Compound  Symmetry  Case  Functional  Remark  Theoretical lowest direct bandgap [eV]  expt.
Zn2NaRbP2  P4mm, No. 99  -  DD-RSH-CAM  -  1.489  -
SnPt3Ti3Si2  Imm2, No. 44  -  LAK  -  1.250  -
Cu2LuLaO2Se2  P4mm, No. 99  uniaxial [100] strain of -2.4%  hybrid DFT (HSE06)  -  2.113  -
V2MgO6  C2/m, No. 12  +1.6% equibiaxial strain in (001), other strain components zero  DD-r2SCANH  doubtful: this method may have relaxed the cell to another structure than the given one  5.457  -
RbO2Cl  Cmcm  on the lattice of KO2Cl  r2SCANh  -  4.327  -
Mg2CaNAs  P4/mmm, No. 123  -  hybrid DFT (HSE06)  -  0.618  -
SnZn3SSe3  Pmm2  -  DFT-PBEsol  -  1.020  -
Ge3TiO8  Pmmm, No. 47  at the lattice parameters of Ge3SiO8  TASK  -  2.497  -
CdAg2O4  I4_1/a, No. 88  -  PBE0  -  2.840  -
LuNa3Br6  R3, No. 146  -  HISS+SOC  -  6.100  -
Ga2O3  Pbcn  -  hybrid DFT (HSE06)  -  4.380  Ga2O3 (β, C2/m): smallest direct gap 4.9 eV (ARPES)
BaGeAs2O8  C2/m  +1% biaxial strain in the (001) plane, other dimensions held  vdW-DF3-opt2  -  3.093  -
Ga2Se2Te  I41md  -  hybrid DFT (HSE06)  -  2.685  -
Ga2CO  P-4m2, No. 115  -  DFT (LDA)  -  0.946  -
Ca6Se3O2  C2/m, No. 12  (001) biaxial strain, ε = -1%  GW (G0W0 from HSE06)  -  1.748  -
Sn2Pb3S4Se  R3m, No. 160  (0001) biaxial strain, ε = +0.8%  HLE17  -  0.881  -